DFT results

Q: What does HSE give for Ag₃AuAl₄O₈ [Imm2] (remark: doubtful: it includes the strain energy of another functional's geometry)?
A: The energy of mixing from AgAlO2 and AuAlO2 in the P63/mmc structure is -9.098 meV/atom.

Q: What does AM05 give for AgAu₃Al₄O₈ [Imm2] (remark: doubtful: it includes the strain energy of another functional's geometry)?
A: The energy of mixing from AgAlO2 and AuAlO2 in the P63/mmc structure is -6.262 meV/atom.